We ran HSE06 on Lu on Hf's site next to interstitial Cu in monoclinic HfO2 [P21/c] (charge -1, spin 1/2, about C1 symmetry, nucleus: Hf with 7 O at 2.08 to 2.30 Å and 1 Cu at 2.59 Å, 2.59 Å from the atom with the most spin) (remark: this charge is never the stable one) and found that its net unpaired spin inside the atomic Voronoi polyhedron is 0.167 electrons, its atomic s spin population ρs (PAW sphere) is 0.002 electrons, its p-orbital spin population in the atom's PAW sphere is 0.005 electrons and its atomic d spin population ρd (PAW sphere) is 0.147 electrons. When Zr on Ga's site in zinc-blende GaP [F-43m] (charge -1, spin 1, about Td symmetry, nucleus: P with 4 Ga at 2.35 to 2.37 Å, 4.53 Å from the atom with the most spin, mean of 12 alike) is calculated with DD-PBE0 on HSE06 geometries (remark: a mean over unlike nuclei or directions), the net unpaired spin inside the atomic Voronoi polyhedron is 0.010 electrons. We ran DD-PBE0 on HSE06 geometries on the Ta_i defect in alpha-alumina [R-3c, no. 167] (charge +1, spin 1, about S6 symmetry, nucleus: Ta with 6 O at 2.15 Å and 2 Al at 2.30 Å, part of the defect and with the most spin) and found that its net unpaired spin inside the atomic Voronoi polyhedron is 1.327 electrons. We ran DD-PBE0 on HSE06 geometries on Zr on La's site next to a vacancy of O in hexagonal La2O3 [P-3m1] (charge +2, spin 1/2, on the O site with 4 La at a mean 2.39 Å, about C3v symmetry, nucleus: La with 7 O at 2.37 to 2.72 Å, 3.92 Å from the atom with the most spin, mean of 3 alike) and found that its net unpaired spin inside the atomic Voronoi polyhedron is 0.001 electrons. When a Mg_Si-B_Si pair in 4H-silicon carbide (4H polytype, charge +1, spin 1, on the quasi-cubic site of Si and the quasi-cubic site of Si, about C1 symmetry, nucleus: Mg with 4 C at 2.15 to 2.29 Å, part of the defect, 2.15 Å from the atom with the most spin) is calculated with DD-PBE0 on HSE06 geometries, the net unpaired spin inside the atomic Voronoi polyhedron is 0.086 electrons. We ran PBEsol on HSE06 geometries on the Ni_Sn defect in cassiterite (tin dioxide) (charge -2, spin 1, about D2h symmetry, nucleus: Sn with 6 O at 2.01 to 2.10 Å, 3.14 Å from the atom with the most spin, mean of 2 alike) (remark: not a gapped ground state in this method) and found that its net unpaired spin inside the atomic Voronoi polyhedron is -0.002 electrons. We ran r2SCAN on HSE06 geometries on Sn on Si's site next to interstitial Cu in alpha-quartz SiO2 [P3221] (charge 0, spin 1/2, about C1 symmetry, nucleus: Sn with 4 O at 1.96 to 2.11 Å, part of the defect and with the most spin) (remark: this charge is never the stable one) and found that its net unpaired spin inside the atomic Voronoi polyhedron is 0.443 electrons. When a N_i-Sc_Ga pair in gallium nitride (charge 0, spin 1/2, about C1 symmetry, nucleus: Sc with 5 N at 2.01 to 2.16 Å, part of the defect, 2.01 Å from the atom with the most spin) is calculated with DD-PBE0 on HSE06 geometries, the net unpaired spin inside the atomic Voronoi polyhedron is -0.003 electrons. We ran PBEsol on HSE06 geometries on the In_P defect in indium phosphide (charge +2, spin 1, about C3v symmetry, nucleus: P with 4 In at 2.55 to 2.56 Å, 8.15 Å from the atom with the most spin, mean of 3 alike) (remark: the ground state is unsure) and found that its net unpaired spin inside the atomic Voronoi polyhedron is 0.014 electrons. We ran HSE06 on W on Hf's site next to a vacancy of O in HfZrO4 [Pc] (polar orthorhombic phase, Hf and Zr in alternate (001) planes, charge -1, spin 1/2, on the O site with 1 Hf and 2 Zr at a mean 2.11 Å, about C1 symmetry, nucleus: Zr with 6 O at 2.02 to 2.27 Å, 3.1 Å from the atom with the most spin) (remark: this charge is never the stable one; the ground state is unsure) and found that its net unpaired spin inside the atomic Voronoi polyhedron is -0.003 electrons, its atomic s spin population ρs (PAW sphere) is -0.001 electrons and its atomic d spin population ρd (PAW sphere) is -0.006 electrons. We ran HSE06 on a P_Si-B_Si pair in hafnon (hafnium silicate) (charge -1, spin 1/2, about C1 symmetry, nucleus: Si with 4 O at 1.62 to 1.63 Å, 5.49 Å from the atom with the most spin) (remark: this charge is never the stable one) and found that its net unpaired spin inside the atomic Voronoi polyhedron is 0.001 electrons. We ran HSE06 on an O_i-Hf_Zr pair in monoclinic zirconia [P21/c, no. 14] (charge +1, spin 1/2, about C1 symmetry, nucleus: Zr with 8 O at 2.10 to 2.30 Å, 2.19 Å from the atom with the most spin) (remark: this charge is never the stable one) and found that its net unpaired spin inside the atomic Voronoi polyhedron is -0.014 electrons, its atomic s spin population ρs (PAW sphere) is -0.002 electrons, its p-orbital spin population in the atom's PAW sphere is -0.001 electrons and its atomic d spin population ρd (PAW sphere) is -0.010 electrons. When an Au_Si-Al_Si pair in silicon (charge 0, spin 1, about C3v symmetry, nucleus: Si with 4 Si at 2.35 to 2.36 Å, 7.73 Å from the atom with the most spin, mean of 6 alike) is calculated with DD-PBE0 on HSE06 geometries (remark: the ground state is unsure), the net unpaired spin inside the atomic Voronoi polyhedron is 0.013 electrons. We ran HSE06 on Hg on Si's site in beta-Si3N4 [P63/m] (charge +1, spin 3/2, about C1 symmetry, nucleus: Hg with 4 N at 2.04 to 2.15 Å, part of the defect, 2.13 Å from the atom with the most spin) (remark: the ground state is unsure) and found that its net unpaired spin inside the atomic Voronoi polyhedron is 0.132 electrons, its atomic s spin population ρs (PAW sphere) is -0.020 electrons, its p-orbital spin population in the atom's PAW sphere is 0.009 electrons and its atomic d spin population ρd (PAW sphere) is 0.137 electrons. We ran PBEsol on HSE06 geometries on Nb on Si's site in zinc-blende SiGe [F-43m] (an ordered alloy, charge 0, spin 1/2, about D2d symmetry, nucleus: Nb with 4 Ge at 2.54 Å, part of the defect and with the most spin) and found that its net unpaired spin inside the atomic Voronoi polyhedron is 0.775 electrons. We ran HSE06 on the C_i defect in germanium (at the measured lattice, charge +1, spin 1/2, about C2v symmetry, nucleus: Ge with 4 Ge at 2.43 to 2.45 Å, 5.54 Å from the atom with the most spin, mean of 4 alike) and found that its net unpaired spin inside the atomic Voronoi polyhedron is 0.011 electrons, its atomic s spin population ρs (PAW sphere) is 0.001 electrons and its p-orbital spin population in the atom's PAW sphere is 0.005 electrons. We ran r2SCAN on HSE06 geometries on B on Ga's site next to interstitial H in zinc-blende GaAs [F-43m] (charge 0, spin 1/2, about C3v symmetry, nucleus: Ga with 4 As at 2.43 to 2.45 Å, 2.43 Å from the atom with the most spin, mean of 3 alike) and found that its net unpaired spin inside the atomic Voronoi polyhedron is 0.005 electrons. We ran r2SCAN on HSE06 geometries on F on O's site next to interstitial H in cubic Y2O3 [Ia-3] (charge -1, spin 1/2, about C1 symmetry, nucleus: F with 4 Y at 2.35 to 2.46 Å and 1 H at 2.48 Å, part of the defect, 2.35 Å from the atom with the most spin) and found that its net unpaired spin inside the atomic Voronoi polyhedron is 0.004 electrons. When the Cr_Si defect in sinoite (disilicon dinitride oxide) (charge +1, spin 1/2, about C1 symmetry, nucleus: Cr with 1 O at 1.70 Å and 3 N at 1.75 to 1.77 Å, part of the defect and with the most spin) is calculated with HSE06, the net unpaired spin inside the atomic Voronoi polyhedron is 1.124 electrons, the atomic s spin population ρs (PAW sphere) is 0.011 electrons, the p-orbital spin population in the atom's PAW sphere is 0.009 electrons and the atomic d spin population ρd (PAW sphere) is 1.111 electrons. We ran PBEsol on HSE06 geometries on vanadium (V, which isn't a vacancy) on Al's site in wurtzite AlN [P63mc] (charge -1, spin 3/2, about C1 symmetry, nucleus: Al with 4 N at 1.86 to 1.91 Å, 3.03 Å from the atom with the most spin) and found that its net unpaired spin inside the atomic Voronoi polyhedron is 0.010 electrons. When a F_O-Al_Ti pair in antiferrodistortive strontium titanate (charge +1, spin 1/2, on the O site with 4 Sr and 2 Ti at a mean 2.49 Å, about C1 symmetry, nucleus: Sr with 11 O at 2.68 to 2.82 Å and 1 F at 2.94 Å, 2.72 Å from the atom with the most spin) is calculated with PBEsol on HSE06 geometries (remark: some of the distortion may be the host's own), the net unpaired spin inside the atomic Voronoi polyhedron is -0.002 electrons.